| Compound | Symmetry | Method | Average volume per atom [Å^3/atom] |
|---|---|---|---|
| NaLi2 | P6_3/mmc | r²SCAN | 27 |